Computed values

AlB$_{2}$N$_{2}$As [Fmm2]
functional: HSE06
remark: doubtful: it includes the strain energy of another functional's geometry
formation energy: -0.55 eV per atom

C$_{2}$P$_{2}$Te$_{3}$ [Pnma]
functional: HSE06
remark: doubtful: it includes the strain energy of another functional's geometry
formation energy: 0.93 eV per atom

calcium bismuth sulfide CaBi$_{2}$S$_{4}$ [R$\bar{3}$m]
functional: LDA
formation energy: -1.12 eV per atom

aluminum lead zirconium oxide Al$_{2}$PbZrO$_{6}$ [R3], ordered, space group R3, 50% unlike pairs
functional: r2SCAN
formation energy: -2.85 eV per atom

MnNiSn [F-43m]
functional: PBEsol
formation energy: -0.06 eV per atom

francium mercury phosphide Fr$_{4}$HgP$_{2}$ [R$\bar{3}$m]
functional: r2SCAN
formation energy: -0.43 eV per atom

Al2Ga2PAs3 [F-43m]
functional: PBEsol
formation energy: -0.40 eV per atom

molybdenum aluminum carbide Mo$_{3}$AlC$_{2}$ [P6$_{3}$/mmc]
functional: TPSS
remark: doubtful: it includes the strain energy of another functional's geometry
formation energy: -0.08 eV per atom

Ti-Ru compound Ti$_{2}$Ru [P$\bar{3}$m1]
functional: rVV10
remark: doubtful: it includes the strain energy of another functional's geometry
formation energy: -0.46 eV per atom

Ta-Mo-W-Al compound TaMo$_{2}$W$_{3}$Al$_{2}$ [C2]
functional: AM05
remark: doubtful: it includes the strain energy of another functional's geometry
formation energy: -0.16 eV per atom

Ir2CoNiAl4 [P4mm]
functional: r2SCAN
formation energy: -0.83 eV per atom

LaAsO$_{3}$ [R3m]
functional: r²SCAN+D3(BJ)
remark: doubtful: it relaxed to a cell whose proportions differ from the given one's by over 8%
formation energy: -2.54 eV per atom

AlAgHBr$_{3}$ [P1]
functional: PBEsol
formation energy: -0.71 eV per atom

Pd-Co-Pt-In compound PdCo$_{2}$PtIn$_{2}$ [P3m1]
functional: r²SCAN+rVV10
formation energy: -0.11 eV per atom

ordered Sn$_{0.75}$Ge$_{0.25}$S [R3m]
functional: PBEsol
formation energy: -0.40 eV per atom

titanium niobium tungsten selenide TiNb$_{2}$WSe$_{8}$ [Pmm2]
functional: r²SCAN+D3(BJ)
formation energy: -0.92 eV per atom